Relaxed structures from a DFT study of GaMe3 adsorbed on α-cristobalite SiO2(101) with 4.9 Cl per nm²

They can include metastable forms and reference structures, such as a clean host or a free molecule. Learned potentials proposed many of the starting structures, and made any amorphous part.

A slab (C3Cl8GaH17O56Si32), relaxed in r2SCAN+rVV10 with the first 40 atoms held:
117
Lattice="12.8567 0 0 -2.0524 12.6918 0 0 0 30" pbc="T T F"
H 7.08 2.814 5
H 3.353 5.987 5
H -0.375 9.16 5
H 8.755 12.333 5
H 1.73 0.184 5.474
H 10.859 3.357 5.474
H 7.132 6.53 5.474
H 3.405 9.703 5.474
O 5.86 1.102 6.332
O 2.133 4.275 6.332
O 11.262 7.448 6.332
O 7.535 10.621 6.332
Si 6.589 2.542 6.355
Si 2.862 5.715 6.355
Si -0.866 8.888 6.355
Si 8.264 12.061 6.355
Si 2.254 0.294 6.843
O 9.267 0.518 6.773
Si 11.383 3.467 6.843
O 5.539 3.691 6.773
Si 7.656 6.64 6.843
O 1.812 6.864 6.773
Si 3.929 9.813 6.843
O 10.941 10.037 6.773
O 0 2.816 6.898
O 9.129 5.989 6.898
O 5.402 9.162 6.898
O 1.675 12.335 6.898
Si 5.232 0.017 7.345
O 2.383 1.84 7.29
Si 1.505 3.19 7.345
O 11.512 5.013 7.29
Si 10.634 6.363 7.345
O 7.785 8.186 7.29
Si 6.907 9.536 7.345
O 4.058 11.358 7.29
O 7.806 2.577 7.414
O 4.078 5.75 7.414
O 0.351 8.923 7.414
O 9.48 12.096 7.414
Si 9.103 1.718 7.842
Si 5.376 4.892 7.844
Si 1.65 8.065 7.843
Si 10.777 11.238 7.842
O 10.407 2.674 7.866
O 6.68 5.847 7.866
O 2.953 9.02 7.866
O -0.775 12.192 7.865
O 5.279 0.647 8.83
O 1.536 3.813 8.839
O 10.664 6.986 8.837
O 6.939 10.174 8.832
O 8.901 1.11 9.32
O 5.172 4.301 9.33
O 1.459 7.46 9.326
O 10.571 10.63 9.319
Si 4.766 0.372 10.334
O 5.73 8.432 10.332
Si 6.443 9.885 10.34
O 1.984 11.624 10.348
O 0.306 2.11 10.384
Si 1.044 3.545 10.353
O 9.451 5.274 10.386
Si 10.172 6.716 10.35
O 3.719 1.523 10.75
O 11.039 0.603 10.792
Si 9.562 1.256 10.788
O 7.313 3.788 10.791
Si 5.832 4.432 10.8
O 0.005 4.698 10.794
O 3.585 6.966 10.829
Si 2.108 7.622 10.797
O 9.124 7.861 10.79
O -0.144 10.124 10.779
Si -1.619 10.783 10.783
O 5.386 11.013 10.803
O 9.702 2.809 11.206
O 5.967 5.983 11.241
O 2.253 9.175 11.206
O -1.471 12.337 11.194
Si 12.523 0.964 11.317
Si 8.798 4.135 11.32
Si 5.082 7.323 11.302
Si 1.337 10.497 11.302
O 6.011 0.424 11.361
O 2.293 3.599 11.374
O 11.422 6.785 11.368
O 7.688 9.942 11.366
O 8.613 0.477 11.828
Si 3.57 2.722 11.829
O 4.896 3.638 11.838
Si -0.156 5.921 11.841
O 1.159 6.851 11.841
Si 8.974 9.086 11.835
O 10.29 10.014 11.832
Si 5.236 12.252 11.835
Cl 12.451 1.578 13.242
Cl 8.725 4.753 13.244
Cl 5.091 8.077 13.193
Cl 1.261 11.149 13.209
H 2.923 5.412 13.518
Cl 3.304 1.953 13.669
Cl -0.43 5.252 13.721
Cl 8.712 8.417 13.717
Cl 4.957 11.612 13.726
H 1.365 8.212 14.272
H 4.345 4.889 14.453
C 3.346 5.323 14.523
H 2.713 4.617 15.066
C 1.763 8.201 15.288
Ga 3.354 7.062 15.427
H 1.945 9.227 15.606
H 0.98 7.786 15.93
H 5.745 7.007 16.396
H 5.064 8.641 16.518
C 4.838 7.576 16.603
H 4.561 7.393 17.646

A slab (C3Cl8GaH17O56Si32), relaxed in r2SCAN+rVV10 with the first 40 atoms held:
117
Lattice="12.8567 0 0 -2.0524 12.6918 0 0 0 30" pbc="T T F"
H 7.08 2.814 5
H 3.353 5.987 5
H -0.375 9.16 5
H 8.755 12.333 5
H 1.73 0.184 5.474
H 10.859 3.357 5.474
H 7.132 6.53 5.474
H 3.405 9.703 5.474
O 5.86 1.102 6.332
O 2.133 4.275 6.332
O 11.262 7.448 6.332
O 7.535 10.621 6.332
Si 6.589 2.542 6.355
Si 2.862 5.715 6.355
Si -0.866 8.888 6.355
Si 8.264 12.061 6.355
Si 2.254 0.294 6.843
O 9.267 0.518 6.773
Si 11.383 3.467 6.843
O 5.539 3.691 6.773
Si 7.656 6.64 6.843
O 1.812 6.864 6.773
Si 3.929 9.813 6.843
O 10.941 10.037 6.773
O 0 2.816 6.898
O 9.129 5.989 6.898
O 5.402 9.162 6.898
O 1.675 12.335 6.898
Si 5.232 0.017 7.345
O 2.383 1.84 7.29
Si 1.505 3.19 7.345
O 11.512 5.013 7.29
Si 10.634 6.363 7.345
O 7.785 8.186 7.29
Si 6.907 9.536 7.345
O 4.058 11.358 7.29
O 7.806 2.577 7.414
O 4.078 5.75 7.414
O 0.351 8.923 7.414
O 9.48 12.096 7.414
Si 9.104 1.718 7.843
Si 5.375 4.892 7.841
Si 1.648 8.064 7.842
Si 10.778 11.238 7.844
O 10.408 2.674 7.866
O 6.679 5.846 7.865
O 2.952 9.02 7.865
O -0.774 12.192 7.865
O 5.262 0.64 8.837
O 1.538 3.829 8.832
O 10.68 6.994 8.83
O 6.938 10.159 8.839
O 8.917 1.114 9.327
O 5.166 4.284 9.318
O 1.446 7.457 9.321
O 10.574 10.646 9.33
O 0.328 2.087 10.327
Si 1.042 3.54 10.339
Si 10.168 6.72 10.334
Si 4.771 0.371 10.351
O 9.437 5.282 10.351
O 5.708 8.46 10.387
Si 6.447 9.894 10.354
O 1.997 11.62 10.388
O 9.122 7.873 10.748
O 11.04 0.624 10.837
Si 9.563 1.28 10.799
O 3.722 1.516 10.79
O 7.309 3.779 10.773
Si 5.834 4.438 10.781
O -0.016 4.668 10.802
O 3.584 6.95 10.792
Si 2.107 7.602 10.788
O -0.141 10.134 10.79
Si -1.622 10.778 10.799
O 5.409 11.049 10.794
O 9.707 2.834 11.206
O 5.983 5.992 11.191
O 2.247 9.155 11.208
O -1.486 12.33 11.237
Si 12.54 0.978 11.3
Si 8.788 4.153 11.301
Si 5.068 7.311 11.317
Si 1.343 10.481 11.321
O 6.021 0.441 11.368
O 2.284 3.594 11.367
O 11.413 6.771 11.36
O 7.696 9.948 11.374
O 8.613 0.511 11.844
Si 3.572 2.741 11.835
O 4.888 3.67 11.831
Si -0.167 5.907 11.834
O 1.159 6.822 11.828
Si 8.973 9.07 11.829
O 10.299 9.985 11.838
Si 5.247 12.271 11.842
Cl 12.567 1.74 13.188
Cl 8.7 4.801 13.208
Cl 4.996 7.919 13.244
Cl 1.266 11.1 13.245
H 8.335 11.77 13.545
Cl 3.315 2.072 13.718
Cl -0.45 5.265 13.724
Cl 8.706 8.3 13.668
Cl 4.97 11.6 13.72
H 8.894 1.848 14.377
H 9.764 11.191 14.432
C 8.787 11.664 14.535
H 8.145 10.982 15.099
C 9.419 1.933 15.331
Ga 10.947 0.709 15.437
H 9.705 2.973 15.484
H 8.702 1.671 16.115
H 0.508 0.567 16.315
C 12.476 1.135 16.593
H -0.139 2.2 16.57
H 12.234 0.883 17.63

A slab (C3Cl8GaH17O56Si32), relaxed in r2SCAN+rVV10 with the first 40 atoms held:
117
Lattice="12.8567 0 0 -2.0524 12.6918 0 0 0 30" pbc="T T F"
H 7.08 2.814 5
H 3.353 5.987 5
H -0.375 9.16 5
H 8.755 12.333 5
H 1.73 0.184 5.474
H 10.859 3.357 5.474
H 7.132 6.53 5.474
H 3.405 9.703 5.474
O 5.86 1.102 6.332
O 2.133 4.275 6.332
O 11.262 7.448 6.332
O 7.535 10.621 6.332
Si 6.589 2.542 6.355
Si 2.862 5.715 6.355
Si -0.866 8.888 6.355
Si 8.264 12.061 6.355
Si 2.254 0.294 6.843
O 9.267 0.518 6.773
Si 11.383 3.467 6.843
O 5.539 3.691 6.773
Si 7.656 6.64 6.843
O 1.812 6.864 6.773
Si 3.929 9.813 6.843
O 10.941 10.037 6.773
O 0 2.816 6.898
O 9.129 5.989 6.898
O 5.402 9.162 6.898
O 1.675 12.335 6.898
Si 5.232 0.017 7.345
O 2.383 1.84 7.29
Si 1.505 3.19 7.345
O 11.512 5.013 7.29
Si 10.634 6.363 7.345
O 7.785 8.186 7.29
Si 6.907 9.536 7.345
O 4.058 11.358 7.29
O 7.806 2.577 7.414
O 4.078 5.75 7.414
O 0.351 8.923 7.414
O 9.48 12.096 7.414
Si 9.103 1.718 7.842
Si 5.376 4.892 7.844
Si 1.65 8.065 7.843
Si 10.777 11.238 7.841
O 10.407 2.674 7.866
O 6.68 5.847 7.866
O 2.953 9.02 7.865
O -0.775 12.192 7.865
O 5.278 0.648 8.83
O 1.535 3.813 8.839
O 10.664 6.987 8.837
O 6.94 10.173 8.833
O 8.901 1.11 9.321
O 5.172 4.3 9.33
O 1.459 7.461 9.326
O 10.57 10.63 9.319
Si 4.765 0.374 10.334
O 5.726 8.436 10.333
Si 6.443 9.887 10.34
O 1.982 11.626 10.348
O 0.303 2.113 10.384
Si 1.042 3.548 10.353
O 9.448 5.276 10.387
Si 10.171 6.718 10.35
O 11.037 0.604 10.795
Si 9.561 1.258 10.789
O 3.719 1.526 10.75
O 7.311 3.789 10.793
Si 5.831 4.434 10.8
O 0.005 4.702 10.793
O 3.583 6.967 10.831
Si 2.106 7.624 10.797
O 9.124 7.864 10.789
O -0.146 10.125 10.778
Si -1.62 10.785 10.783
O 5.387 11.017 10.801
O 9.702 2.811 11.205
O 5.967 5.986 11.237
O 2.252 9.178 11.206
O -1.471 12.339 11.191
Si 12.522 0.966 11.317
Si 8.797 4.137 11.321
Si 5.08 7.324 11.302
Si 1.336 10.499 11.301
O 6.009 0.425 11.362
O 2.291 3.6 11.375
O 11.42 6.786 11.369
O 7.686 9.942 11.368
O 8.611 0.481 11.829
Si 3.569 2.724 11.83
O 4.893 3.643 11.839
Si -0.157 5.924 11.841
O 1.157 6.855 11.842
Si 8.974 9.089 11.835
O 10.289 10.018 11.832
Si 5.235 12.255 11.835
Cl 12.454 1.578 13.242
Cl 8.725 4.754 13.245
Cl 5.091 8.074 13.194
Cl 1.258 11.151 13.208
H 2.914 5.423 13.529
Cl 3.304 1.959 13.671
Cl -0.43 5.254 13.721
Cl 8.715 8.418 13.717
Cl 4.956 11.61 13.724
H 1.334 8.207 14.298
H 4.328 4.892 14.468
C 3.333 5.334 14.535
H 2.693 4.635 15.079
C 1.764 8.222 15.3
Ga 3.351 7.077 15.432
H 1.964 9.256 15.583
H 0.999 7.834 15.979
H 5.75 7.033 16.382
H 5.054 8.658 16.532
C 4.839 7.59 16.605
H 4.572 7.39 17.646

A slab (C3Cl8GaH17O56Si32), relaxed in r2SCAN+rVV10 with the first 40 atoms held:
117
Lattice="12.8567 0 0 -2.0524 12.6918 0 0 0 30" pbc="T T F"
H 7.08 2.814 5
H 3.353 5.987 5
H -0.375 9.16 5
H 8.755 12.333 5
H 1.73 0.184 5.474
H 10.859 3.357 5.474
H 7.132 6.53 5.474
H 3.405 9.703 5.474
O 5.86 1.102 6.332
O 2.133 4.275 6.332
O 11.262 7.448 6.332
O 7.535 10.621 6.332
Si 6.589 2.542 6.355
Si 2.862 5.715 6.355
Si -0.866 8.888 6.355
Si 8.264 12.061 6.355
Si 2.254 0.294 6.843
O 9.267 0.518 6.773
Si 11.383 3.467 6.843
O 5.539 3.691 6.773
Si 7.656 6.64 6.843
O 1.812 6.864 6.773
Si 3.929 9.813 6.843
O 10.941 10.037 6.773
O 0 2.816 6.898
O 9.129 5.989 6.898
O 5.402 9.162 6.898
O 1.675 12.335 6.898
Si 5.232 0.017 7.345
O 2.383 1.84 7.29
Si 1.505 3.19 7.345
O 11.512 5.013 7.29
Si 10.634 6.363 7.345
O 7.785 8.186 7.29
Si 6.907 9.536 7.345
O 4.058 11.358 7.29
O 7.806 2.577 7.414
O 4.078 5.75 7.414
O 0.351 8.923 7.414
O 9.48 12.096 7.414
Si 9.103 1.718 7.842
Si 5.376 4.892 7.844
Si 1.65 8.065 7.843
Si 10.777 11.238 7.841
O 10.407 2.674 7.866
O 6.68 5.847 7.866
O 2.953 9.02 7.866
O -0.775 12.192 7.865
O 5.279 0.647 8.83
O 1.536 3.813 8.839
O 10.664 6.986 8.838
O 6.94 10.174 8.833
O 8.901 1.109 9.321
O 5.172 4.3 9.33
O 1.46 7.46 9.326
O 10.57 10.629 9.319
Si 4.766 0.371 10.334
O 5.729 8.432 10.33
Si 6.443 9.885 10.34
O 1.983 11.623 10.348
O 0.304 2.111 10.384
Si 1.043 3.545 10.353
O 9.45 5.273 10.386
Si 10.172 6.716 10.35
O 3.719 1.523 10.749
O 11.038 0.602 10.793
Si 9.561 1.256 10.788
O 7.312 3.787 10.791
Si 5.832 4.431 10.8
O 0.005 4.699 10.795
O 3.584 6.966 10.831
Si 2.107 7.622 10.797
O 9.124 7.861 10.79
O -0.145 10.123 10.777
Si -1.62 10.783 10.782
O 5.386 11.013 10.803
O 9.702 2.809 11.207
O 5.967 5.983 11.239
O 2.253 9.176 11.206
O -1.471 12.337 11.193
Si 12.523 0.964 11.317
Si 8.797 4.135 11.32
Si 5.082 7.322 11.301
Si 1.336 10.497 11.301
O 6.01 0.423 11.361
O 2.292 3.597 11.375
O 11.422 6.784 11.369
O 7.686 9.94 11.367
O 8.612 0.477 11.828
Si 3.57 2.721 11.829
O 4.895 3.637 11.837
Si -0.156 5.921 11.842
O 1.158 6.852 11.842
Si 8.974 9.086 11.836
O 10.289 10.015 11.832
Si 5.236 12.252 11.835
Cl 12.453 1.576 13.242
Cl 8.725 4.753 13.244
Cl 5.097 8.078 13.191
Cl 1.257 11.148 13.208
H 2.925 5.413 13.516
Cl 3.305 1.951 13.669
Cl -0.429 5.252 13.721
Cl 8.715 8.417 13.718
Cl 4.957 11.61 13.725
H 1.385 8.205 14.295
H 4.348 4.873 14.435
C 3.356 5.319 14.516
H 2.72 4.62 15.066
C 1.821 8.221 15.295
Ga 3.394 7.057 15.421
H 2.035 9.254 15.57
H 1.055 7.846 15.981
H 5.795 6.976 16.362
H 5.12 8.608 16.531
C 4.892 7.542 16.594
H 4.627 7.334 17.634

A slab (C3Cl8GaH17O56Si32), relaxed in r2SCAN+rVV10 with the first 40 atoms held:
117
Lattice="12.8567 0 0 -2.0524 12.6918 0 0 0 30" pbc="T T F"
H 7.08 2.814 5
H 3.353 5.987 5
H -0.375 9.16 5
H 8.755 12.333 5
H 1.73 0.184 5.474
H 10.859 3.357 5.474
H 7.132 6.53 5.474
H 3.405 9.703 5.474
O 5.86 1.102 6.332
O 2.133 4.275 6.332
O 11.262 7.448 6.332
O 7.535 10.621 6.332
Si 6.589 2.542 6.355
Si 2.862 5.715 6.355
Si -0.866 8.888 6.355
Si 8.264 12.061 6.355
Si 2.254 0.294 6.843
O 9.267 0.518 6.773
Si 11.383 3.467 6.843
O 5.539 3.691 6.773
Si 7.656 6.64 6.843
O 1.812 6.864 6.773
Si 3.929 9.813 6.843
O 10.941 10.037 6.773
O 0 2.816 6.898
O 9.129 5.989 6.898
O 5.402 9.162 6.898
O 1.675 12.335 6.898
Si 5.232 0.017 7.345
O 2.383 1.84 7.29
Si 1.505 3.19 7.345
O 11.512 5.013 7.29
Si 10.634 6.363 7.345
O 7.785 8.186 7.29
Si 6.907 9.536 7.345
O 4.058 11.358 7.29
O 7.806 2.577 7.414
O 4.078 5.75 7.414
O 0.351 8.923 7.414
O 9.48 12.096 7.414
Si 9.104 1.718 7.842
Si 5.376 4.892 7.844
Si 1.648 8.065 7.841
Si 10.777 11.236 7.844
O 10.408 2.673 7.866
O 6.68 5.847 7.866
O 2.953 9.019 7.867
O -0.775 12.192 7.864
O 5.268 0.635 8.837
O 1.538 3.811 8.839
O 10.667 6.993 8.833
O 6.947 10.184 8.828
O 8.899 1.113 9.321
O 5.174 4.308 9.334
O 1.451 7.451 9.32
O 10.574 10.626 9.319
Si 4.767 0.369 10.346
Si 10.163 6.719 10.343
O 5.713 8.434 10.275
Si 6.452 9.881 10.333
O 0.326 2.1 10.391
Si 1.048 3.542 10.353
O 9.467 5.26 10.361
O 1.969 11.631 10.39
O 11.044 0.608 10.782
Si 9.565 1.255 10.786
O 3.732 1.532 10.765
O 7.316 3.799 10.793
Si 5.838 4.444 10.802
O 0.001 4.689 10.791
O 3.577 6.955 10.819
Si 2.099 7.613 10.789
O 9.11 7.842 10.796
O -0.155 10.114 10.799
Si -1.639 10.764 10.795
O 5.383 11.003 10.801
O 9.698 2.805 11.215
O 5.968 5.998 11.244
O 2.25 9.166 11.194
O -1.477 12.322 11.204
Si 12.528 0.955 11.316
Si 8.807 4.141 11.314
Si 5.078 7.333 11.255
Si 1.326 10.481 11.317
O 6.02 0.421 11.362
O 2.298 3.611 11.373
O 11.419 6.782 11.361
O 7.667 9.906 11.381
O 8.624 0.464 11.824
Si 3.575 2.736 11.83
O 4.895 3.662 11.845
Si -0.164 5.916 11.83
O 1.156 6.844 11.842
O 10.27 9.999 11.834
Si 5.245 12.244 11.83
Si 8.953 9.043 11.897
Cl 5.076 8.17 13.124
Cl 12.447 1.572 13.242
Cl 8.735 4.788 13.226
Cl 1.268 11.073 13.251
C 8.749 8.441 13.609
Cl 3.305 2.004 13.687
Cl -0.448 5.248 13.713
H 7.935 7.723 13.712
Cl 4.965 11.619 13.729
H 3.91 5.026 13.92
H 9.667 7.954 13.945
H 2.489 6.068 14.192
H 8.547 9.278 14.282
C 3.324 5.556 14.671
H 2.924 4.816 15.365
Ga 4.489 6.809 15.583
Cl 6.51 6.037 15.883
H 3.371 9.069 15.968
H 5.113 9.147 16.324
C 4.212 8.541 16.418
H 4.008 8.409 17.482

A slab (C3Cl8GaH17O56Si32), relaxed in r2SCAN+rVV10 with the first 40 atoms held:
117
Lattice="12.8567 0 0 -2.0524 12.6918 0 0 0 30" pbc="T T F"
H 7.08 2.814 5
H 3.353 5.987 5
H -0.375 9.16 5
H 8.755 12.333 5
H 1.73 0.184 5.474
H 10.859 3.357 5.474
H 7.132 6.53 5.474
H 3.405 9.703 5.474
O 5.86 1.102 6.332
O 2.133 4.275 6.332
O 11.262 7.448 6.332
O 7.535 10.621 6.332
Si 6.589 2.542 6.355
Si 2.862 5.715 6.355
Si -0.866 8.888 6.355
Si 8.264 12.061 6.355
Si 2.254 0.294 6.843
O 9.267 0.518 6.773
Si 11.383 3.467 6.843
O 5.539 3.691 6.773
Si 7.656 6.64 6.843
O 1.812 6.864 6.773
Si 3.929 9.813 6.843
O 10.941 10.037 6.773
O 0 2.816 6.898
O 9.129 5.989 6.898
O 5.402 9.162 6.898
O 1.675 12.335 6.898
Si 5.232 0.017 7.345
O 2.383 1.84 7.29
Si 1.505 3.19 7.345
O 11.512 5.013 7.29
Si 10.634 6.363 7.345
O 7.785 8.186 7.29
Si 6.907 9.536 7.345
O 4.058 11.358 7.29
O 7.806 2.577 7.414
O 4.078 5.75 7.414
O 0.351 8.923 7.414
O 9.48 12.096 7.414
Si 9.105 1.718 7.845
Si 5.376 4.892 7.839
Si 1.648 8.065 7.84
Si 10.778 11.238 7.848
O 10.405 2.676 7.866
O 6.68 5.847 7.866
O 2.953 9.02 7.866
O -0.771 12.189 7.863
O 5.261 0.643 8.836
O 1.542 3.828 8.833
O 10.675 6.986 8.834
O 6.941 10.158 8.839
O 8.911 1.116 9.329
O 5.172 4.287 9.319
O 1.447 7.457 9.32
O 10.574 10.651 9.334
Si 4.746 0.384 10.34
O 0.298 2.101 10.339
Si 1.019 3.537 10.333
Si 10.157 6.736 10.338
Si 6.442 9.895 10.35
O 9.416 5.3 10.378
O 5.683 8.471 10.381
O 1.969 11.638 10.387
O 9.12 7.901 10.737
O 11.041 0.616 10.838
Si 9.581 1.274 10.794
O 3.712 1.542 10.771
O 7.301 3.783 10.8
Si 5.831 4.45 10.784
O -0.018 4.695 10.782
O 3.573 6.955 10.809
Si 2.1 7.617 10.787
O -0.161 10.138 10.809
Si -1.636 10.814 10.81
O 5.4 11.06 10.773
O 9.708 2.835 11.201
O 5.981 6.006 11.189
O 2.244 9.173 11.193
O -1.479 12.355 11.242
Si 8.788 4.151 11.312
Si 5.06 7.32 11.317
Si 1.324 10.49 11.318
O 5.996 0.451 11.363
Si 12.53 1.012 11.387
O 2.259 3.605 11.378
O 11.399 6.784 11.37
O 7.668 9.943 11.391
O 8.593 0.533 11.842
Si 3.558 2.762 11.82
O 4.87 3.694 11.831
Si -0.172 5.923 11.821
O 1.144 6.851 11.832
Si 8.966 9.087 11.834
O 10.277 10.017 11.845
Si 5.239 12.294 11.793
C 12.503 1.685 13.087
H 11.695 2.414 13.185
Cl 8.723 4.757 13.24
Cl 5.004 7.931 13.246
Cl 1.282 11.099 13.249
H 0.581 2.188 13.337
Cl 3.332 2.067 13.706
Cl -0.435 5.255 13.71
Cl 8.717 8.274 13.659
Cl 4.908 11.585 13.684
H 12.328 0.891 13.812
H 8.754 1.872 14.212
Cl 8.595 11.688 14.401
C 8.643 1.637 15.27
Ga 6.869 12.428 15.538
H 7.658 1.959 15.607
H 9.4 2.202 15.818
H 6.261 10.114 16.34
C 6.216 11.103 16.796
H 5.194 11.313 17.11
H 6.855 11.097 17.681

A slab (C3Cl8GaH17O56Si32), relaxed in r2SCAN+rVV10 with the first 40 atoms held:
117
Lattice="12.8567 0 0 -2.0524 12.6918 0 0 0 30" pbc="T T F"
H 7.08 2.814 5
H 3.353 5.987 5
H -0.375 9.16 5
H 8.755 12.333 5
H 1.73 0.184 5.474
H 10.859 3.357 5.474
H 7.132 6.53 5.474
H 3.405 9.703 5.474
O 5.86 1.102 6.332
O 2.133 4.275 6.332
O 11.262 7.448 6.332
O 7.535 10.621 6.332
Si 6.589 2.542 6.355
Si 2.862 5.715 6.355
Si -0.866 8.888 6.355
Si 8.264 12.061 6.355
Si 2.254 0.294 6.843
O 9.267 0.518 6.773
Si 11.383 3.467 6.843
O 5.539 3.691 6.773
Si 7.656 6.64 6.843
O 1.812 6.864 6.773
Si 3.929 9.813 6.843
O 10.941 10.037 6.773
O 0 2.816 6.898
O 9.129 5.989 6.898
O 5.402 9.162 6.898
O 1.675 12.335 6.898
Si 5.232 0.017 7.345
O 2.383 1.84 7.29
Si 1.505 3.19 7.345
O 11.512 5.013 7.29
Si 10.634 6.363 7.345
O 7.785 8.186 7.29
Si 6.907 9.536 7.345
O 4.058 11.358 7.29
O 7.806 2.577 7.414
O 4.078 5.75 7.414
O 0.351 8.923 7.414
O 9.48 12.096 7.414
Si 9.104 1.718 7.841
Si 5.376 4.892 7.841
Si 1.65 8.065 7.847
Si 10.777 11.237 7.841
O 10.407 2.674 7.866
O 6.68 5.847 7.867
O 2.956 9.018 7.863
O -0.777 12.193 7.865
O 5.276 0.64 8.834
O 1.538 3.812 8.84
O 10.663 6.985 8.838
O 6.944 10.176 8.832
O 8.902 1.112 9.322
O 5.171 4.298 9.327
O 1.468 7.465 9.332
O 10.559 10.629 9.315
Si 4.759 0.359 10.336
O 5.72 8.444 10.327
Si 6.444 9.893 10.337
O 0.306 2.107 10.381
Si 1.037 3.546 10.35
O 9.44 5.279 10.387
Si 10.17 6.719 10.35
O 1.98 11.622 10.385
O 3.723 1.531 10.745
O 11.038 0.604 10.796
Si 9.564 1.261 10.788
O 7.309 3.786 10.796
Si 5.832 4.437 10.794
O -0.007 4.695 10.787
Si 2.1 7.64 10.813
O 9.122 7.865 10.788
O -0.144 10.113 10.761
Si -1.609 10.772 10.77
O 5.391 11.026 10.797
O 3.579 6.971 10.852
O 9.704 2.815 11.206
O 5.971 5.991 11.226
O 2.246 9.18 11.238
O -1.467 12.331 11.184
Si 12.527 0.956 11.31
Si 8.795 4.138 11.32
Si 5.081 7.327 11.289
O 6.009 0.436 11.364
O 2.283 3.599 11.38
O 11.416 6.781 11.372
O 7.681 9.939 11.373
Si 1.318 10.511 11.38
O 8.613 0.488 11.832
Si 3.57 2.73 11.815
O 4.886 3.66 11.839
Si -0.161 5.916 11.839
O 1.157 6.835 11.84
Si 8.977 9.092 11.832
O 10.288 10.023 11.829
Si 5.236 12.265 11.826
C 1.154 11.094 13.101
H 0.517 11.979 13.141
Cl 12.471 1.559 13.241
Cl 8.719 4.753 13.246
Cl 5.136 8.079 13.191
H 2.921 5.463 13.549
H 2.116 11.342 13.552
Cl 3.324 1.965 13.669
Cl -0.44 5.226 13.711
Cl 8.727 8.422 13.719
H 0.701 10.312 13.712
Cl 4.959 11.612 13.72
H 4.335 4.825 14.43
C 3.372 5.324 14.534
H 2.705 4.681 15.111
Cl 1.763 8.277 15.185
Ga 3.553 7.045 15.403
H 4.958 8.908 16.372
H 5.839 7.368 16.491
C 4.864 7.844 16.59
H 4.529 7.745 17.624
